First-principles data

Within HSE06, Bi2HgO4 (space group #12) is found to have a calculated E_g^dir of 3.55 eV and a bandgap calculated with spin–orbit coupling (SOC) of 3.21 eV.
Within HSE06, NaZn3GaSe5 (space group P212121) is found to have a calculated E_g^dir of 2.39 eV.
NaMg2GaTe4 (space group Pc) was studied in HSE06, where its calculated E_g^dir equals 2.37 eV and its bandgap calculated with spin–orbit coupling (SOC) equals 2.13 eV.
Within HSE06, CuSiB6 (space group #64) is found to have a calculated E_g^dir of 1.96 eV.